- isolated La atom dissolved interstitially in an amorphous Si-rich SiN:H dielectric (H atomic fraction 13%), mean over cells' lowest sites: r²SCAN+rVV10 on r²SCAN geometries (remark: not checked against measurements; the glass is a bond-switching model) (3+/+) transition level above the valence band 0.22 eV
- zincblende CdS, K interstitial defect: HSE06 + a hydrogenic model with r²SCAN's band mass (remark: a lower state may be missing; this method missed its lab check) (+/0) donor level above the valence band 2.08 eV, (+/0) donor level below the conduction band 0.03 eV
- ordered In0.25Al0.75P [P-43m], Zn dopant on an Al site, an ordered alloy: r²SCAN with HSE06 band edges (remark: may be too deep; a charge may not be stable; the host's gap may be too narrow; only probably shallow; this method missed its lab check) (0/-) acceptor level above the valence band 0.20 eV, (0/-) acceptor level below the conduction band 2.20 eV
- cubic diamond (C), Be on a lattice site paired with Al on a lattice site, in its lowest form at each charge: r2SCAN (+/0) donor level above the valence band 0.17 eV, pressure coefficient of ε(+1/0) − E_V 1 meV/GPa, pressure dependence of the (+1/0) level depth below E_C, d(E_C − E_T)/dP 4 meV/GPa
- ScAl7N8 [Cm], Li on Sc's site, an ordered alloy: r²SCAN with HSE06 band edges (remark: the carriers may be the host's own; a charge may not be stable; the host's gap may be too narrow) (3+/0) transition level above the valence band 0.32 eV, (3+/0) transition level below the conduction band 5.03 eV
- gallium nitride (GaN), N-site vacancy paired with an As dopant on a N site, net spin 1 μB at charge 0 and 0 μB at charge -1: r2SCAN (remark: this method missed its lab check) (0/-) acceptor level above the valence band 2.23 eV, (0/-) acceptor level below the conduction band 0.14 eV
- beta-SiC, Au dopant on a Si site, net spin 1 μB at charge +2 and 2 μB at charge +1: HISS (remark: this method missed its lab check) (2+/+) double donor level above the valence band 0.17 eV, (2+/+) double donor level below the conduction band 2.58 eV
- β-Ga2O3 [C2/m], Zn dopant on a Ga site paired with a N dopant on an O site, in its lowest form at each charge: HSE06 (remark: the pair may not be bound; its two charges lie on unlike sites or axes; not checked against measurements) (0/-) acceptor level above the valence band 2.20 eV, pressure coefficient of ε(0/-1) − E_V 1 meV/GPa, pressure dependence of the (0/-1) level depth below E_C, d(E_C − E_T)/dP 45 meV/GPa
- monoclinic HfO2 [P21/c], H interstitial defect paired with a S dopant on an O site, on the O site with 3 Hf neighbours at a mean 2.08 Å, net spin 0 μB at charge +3 and 1 μB at charge +2: DD-r²SCAN (remark: it has rearranged away from the named sites; one charge is never the lowest (negative U)) (3+/2+) triple donor level above the valence band 2.68 eV, (3+/2+) triple donor level below the conduction band 3.90 eV
- indium gallium zinc oxide (InGaZnO4) [P2/m], Ga-site vacancy paired with an Al dopant on a Ga site, with its cations ordered, net spin 1 μB at charge 0 and 0 μB at charge -1: HISS (remark: one charge is never the lowest (negative U); this method missed its lab check) (0/-) acceptor level above the valence band 2.45 eV, (0/-) acceptor level below the conduction band 1.60 eV
- rutile GeO2 [P42/mnm], Hg dopant on a Ge site, in its lowest form at each charge: DD-r²SCAN (remark: not checked against measurements) (-/2-) double acceptor level above the valence band 3.08 eV, pressure coefficient of ε(-1/-2) − E_V 18 meV/GPa, pressure dependence of the (-1/-2) level depth below E_C, d(E_C − E_T)/dP 34 meV/GPa
- rock-salt PbSe [Fm-3m], interstitial Si: HSE06 (remark: a lower state may be missing; spin-orbit coupling matters here, and is left out; this method missed its lab check) (4+/2+) transition level above the valence band 0.48 eV, (4+/2+) transition level below the conduction band 0.24 eV